First-principles data

Ra2HgBi2 in I4/mmm by r2SCAN+rVV10 -> volume per atom 49.0 Å³/atom
Cs₂I₃ in P4/mmm by r2SCAN+rVV10 -> calculated VBM–CBM gap 1.87 eV